compound, space group, case, functional, remark, result
TiC, "Fm-3m, no. 225", "vacancy-mediated Bi diffusion, at a Ti lattice site with a paired Ti vacancy, rich limits bounded by the pure elements or by spontaneously forming vacancies, no competing compounds included", RPBE on r2SCAN geometries, the same calculation in r2SCAN missed its lab check; a lower path may be missing; diffusion in real samples may be far faster, Ti-rich activation energy for diffusion via equilibrium vacancies 6.44 eV; C-rich activation energy for diffusion via equilibrium vacancies 5.94 eV
Ni2Al3, "P-3m1, no. 164", "vacancy-mediated W diffusion, at a Ni lattice site with a paired Ni vacancy, rich limits bounded by the pure elements or by spontaneously forming vacancies, no competing compounds included", RPBE on r2SCAN geometries, the same calculation in r2SCAN missed its lab check; an upper bound; diffusion in real samples may be far faster, Ni-rich activation energy for diffusion via equilibrium vacancies 3.41 eV; Al-rich activation energy for diffusion via equilibrium vacancies 1.92 eV
NbAl3, "I4/mmm, no. 139", "vacancy-mediated W diffusion, solute W substituted for Al plus an Al vacancy as the starting pair, whose minimum-energy configuration has W on the Nb site, rich conditions bounded by the pure elements or by vacancies forming spontaneously, ignoring competing phases", r2SCAN, this method missed its lab check; an upper bound; diffusion in real samples may be far faster, Nb-rich activation energy for diffusion via equilibrium vacancies 2.48 eV; Al-rich activation energy for diffusion via equilibrium vacancies 3.12 eV
VN, "P-6m2, no. 187", "vacancy-mediated Fe diffusion, at a N lattice site with a paired N vacancy, rich limits bounded by the pure elements or by spontaneously forming vacancies, no competing compounds included", r2SCAN, this method missed its lab check; an upper bound; diffusion in real samples may be far faster, V-rich activation energy for diffusion via equilibrium vacancies 3.08 eV; N-rich activation energy for diffusion via equilibrium vacancies 5.79 eV